r²SCAN+rVV10 run on K2TbYSe4 (P2/m) finished: mean Bader basin volume (K) = 21.2 Å³, mean Bader basin volume (Tb) = 17.0 Å³, mean Bader basin volume (Y) = 15.3 Å³, mean Bader basin volume (Se) = 38.5 Å³
r2SCAN run on HfPd3Zn2 (P-3m1) finished: mean Bader basin volume (Hf) = 12.7 Å³, mean Bader basin volume (Pd) = 18.3 Å³, mean Bader basin volume (Zn) = 12.3 Å³
r²SCAN+U run on Eu3Mn2CmO8 (Amm2) finished: mean Bader basin volume (Eu) = 16.3 Å³, mean Bader basin volume (Mn) = 7.3 Å³, mean Bader basin volume (Cm) = 17.2 Å³, mean Bader basin volume (O) = 12.6 Å³
r²SCAN+U run on K4MgPu3O12 (Im-3m) finished: mean Bader basin volume (K) = 17.6 Å³, mean Bader basin volume (Mg) = 5.5 Å³, mean Bader basin volume (Pu) = 13.5 Å³, mean Bader basin volume (O) = 14.8 Å³